DFT results

the aqueous cleavage of the Ga-As bond of GaCl2(H2O)-AsH2 (a cluster model of GaAs) by HF, 3 further explicit waters, etchant at 1 mol/L, a path on which the metal first binds the new group / ωB97M-V/SMD//B3LYP-D4 (remark: this method missed its lab check; the metal has fewer neighbors than in many solids, so may react far more easily than its film; the metal may hold too few waters; ωB97M-V's barriers on metals are below measured ones) / gas-phase electronic contribution to the activation free energy at 25 °C -23.8 kJ mol⁻¹ / implicit solvation contribution to the free energy barrier at 25 °C 23.5 kJ mol⁻¹ / ΔZPVE term in ΔG‡ (25 °C) -2.3 kJ mol⁻¹ / thermal correction to ΔH‡ at 25 °C (ZPE not included) 0.1 kJ mol⁻¹ / −TΔS‡ at 25 °C 52.6 kJ mol⁻¹
aqueous cleavage of the Si-C bond of Si(OH)3-CH2OH (a cluster model of a low-k film, as made or after a plasma) by HF2⁻, 3 further explicit waters, etchant at 1 mol/L, associative path / ωB97M-V/SMD//B3LYP-D4 (remark: this method missed its lab check; B3LYP-D4 and ωB97M-V disagree, so the saddle may be misplaced) / gas-phase electronic contribution to the activation free energy at 25 °C 11.1 kJ mol⁻¹ / implicit solvation contribution to the free energy barrier at 25 °C 68.5 kJ mol⁻¹ / ΔZPVE term in ΔG‡ (25 °C) 4.8 kJ mol⁻¹ / thermal correction to ΔH‡ at 25 °C (ZPE not included) 1.2 kJ mol⁻¹ / −TΔS‡ at 25 °C 48.3 kJ mol⁻¹
breaking of the Ge-O bond in a cluster model of GeO2, Ge(OH)3-OGeH3, on reaction with HF in the aqueous phase, 3 further explicit waters, etchant at 1 mol/L, associative path / ωB97M-V/SMD//B3LYP-D4 (remark: this method missed its lab check) / gas-phase electronic contribution to the activation free energy at 25 °C -33.2 kJ mol⁻¹ / implicit solvation contribution to the free energy barrier at 25 °C 7.6 kJ mol⁻¹ / ΔZPVE term in ΔG‡ (25 °C) 10.0 kJ mol⁻¹ / thermal correction to ΔH‡ at 25 °C (ZPE not included) -4.2 kJ mol⁻¹ / −TΔS‡ at 25 °C 63.0 kJ mol⁻¹
neutral Ge–O bond hydrolysis in Ge(OH)F2–OGe(OH)3 (GeO2 cluster model) in water, 3 further explicit waters, in pure water, associative path / ωB97M-V/SMD//B3LYP-D4 (remark: this method missed its lab check) / gas-phase electronic contribution to the activation free energy at 25 °C 41.1 kJ mol⁻¹ / implicit solvation contribution to the free energy barrier at 25 °C -16.8 kJ mol⁻¹ / ΔZPVE term in ΔG‡ (25 °C) -2.8 kJ mol⁻¹ / thermal correction to ΔH‡ at 25 °C (ZPE not included) -0.1 kJ mol⁻¹ / −TΔS‡ at 25 °C 0.7 kJ mol⁻¹
scission of the Si-N bond of SiF3-NHSiH3 (a Si3N4 model cluster) by NH2O⁻ in aqueous solution, 3 further explicit waters, etchant at 1 mol/L, associative path / ωB97M-V/SMD//B3LYP-D4 (remark: this method missed its lab check; ωB97M-V's Si-N barriers are far below those from measured etch rates) / gas-phase electronic contribution to the activation free energy at 25 °C 56.4 kJ mol⁻¹ / implicit solvation contribution to the free energy barrier at 25 °C -15.2 kJ mol⁻¹ / ΔZPVE term in ΔG‡ (25 °C) -4.5 kJ mol⁻¹ / thermal correction to ΔH‡ at 25 °C (ZPE not included) -0.9 kJ mol⁻¹ / −TΔS‡ at 25 °C 1.7 kJ mol⁻¹
aqueous Si–N hydrolysis (cluster: Si(NH2)3-NHSi(CH3)3, model for: SiCN, reagent: H2O, assisting species: H3PO4), 3 further explicit waters, etchant at 1 mol/L, associative path / ωB97M-V/SMD//B3LYP-D4 (remark: this method missed its lab check; the vibrations don't confirm a saddle; probably overstates the barrier, as another protonated group would leave first; ωB97M-V's Si-N barriers are far below those from measured etch rates) / gas-phase electronic contribution to the activation free energy at 25 °C 76.3 kJ mol⁻¹ / implicit solvation contribution to the free energy barrier at 25 °C 18.8 kJ mol⁻¹ / ΔZPVE term in ΔG‡ (25 °C) -8.0 kJ mol⁻¹ / thermal correction to ΔH‡ at 25 °C (ZPE not included) -0.2 kJ mol⁻¹ / −TΔS‡ at 25 °C -1.1 kJ mol⁻¹
water-induced Ge–H scission in Ge(OH)3-H under aqueous conditions, 3 further explicit waters, in pure water, associative path / ωB97M-V/SMD//B3LYP-D4 (remark: this method missed its lab check; ωB97M-V's barriers for Ge and SiGe are far above those from measured etch rates) / gas-phase electronic contribution to the activation free energy at 25 °C 89.1 kJ mol⁻¹ / implicit solvation contribution to the free energy barrier at 25 °C 9.6 kJ mol⁻¹ / ΔZPVE term in ΔG‡ (25 °C) 1.2 kJ mol⁻¹ / thermal correction to ΔH‡ at 25 °C (ZPE not included) -2.9 kJ mol⁻¹ / −TΔS‡ at 25 °C 48.3 kJ mol⁻¹
OH⁻ pathway for Si–N cleavage of the SiO_xN_y model cluster Si(OSiH3)(NH2)2-NHSiH3 in water, 3 further explicit waters, etchant at 1 mol/L, associative path / ωB97M-V/SMD//B3LYP-D4 (remark: this method missed its lab check; ωB97M-V's Si-N barriers are far below those from measured etch rates) / gas-phase electronic contribution to the activation free energy at 25 °C -71.4 kJ mol⁻¹ / implicit solvation contribution to the free energy barrier at 25 °C 58.8 kJ mol⁻¹ / ΔZPVE term in ΔG‡ (25 °C) 10.2 kJ mol⁻¹ / thermal correction to ΔH‡ at 25 °C (ZPE not included) -2.7 kJ mol⁻¹ / −TΔS‡ at 25 °C 60.4 kJ mol⁻¹